{"formula": "MgZn2S3", "sg": "#36", "case": "bands: hse06, direction: fastest, kelvin: 300, field: 100, length: 50, mass: 0.22, screening: 0.09", "xc": "ensemble Monte Carlo (on r²SCAN's valleys corrected by HSE06, with an input set by hand)", "remark": "with an input chosen by hand", "peak electron drift velocity [10⁷ cm/s]": 1.74, "field strength at which the electron drift velocity rises to 90% of its maximum [kV/cm]": 90, "field E_peak of maximum electron drift velocity [kV/cm]": 120, "electron velocity roll-off from the peak field E_p to 2E_p [%]": 37, "electron v_d (100 kV/cm) [10⁷ cm/s]": 1.67, "average energy per electron in an electric field of 100 kV/cm [eV]": 0.183}
{"formula": "CsKSe3", "sg": "#36", "case": "bands: hse06, direction: fastest, kelvin: 300, field: 58, length: 50", "xc": "ensemble Monte Carlo (on r²SCAN's valleys corrected by HSE06)", "peak electron drift velocity [10⁷ cm/s]": 0.65, "field strength at which the electron drift velocity rises to 90% of its maximum [kV/cm]": 120, "electron velocity roll-off from the peak field E_p to 2E_p [%]": 12, "electron v_d (58 kV/cm) [10⁷ cm/s]": 0.35, "average energy per electron in an electric field of 58 kV/cm [eV]": 0.053, "transient electron drift velocity averaged over the initial 50 nm at 58 kV/cm [10⁷ cm/s]": 0.34}